Calculated properties

We ran HSEsol on O'3-sodium nickelate and found that its theoretical Eg^dir is 2.50 eV.
When Na3Sn2ClF6 in R-3c, rhombohedral (on the r2SCAN structure) is calculated with LAK, the theoretical Eg^dir is 3.98 eV.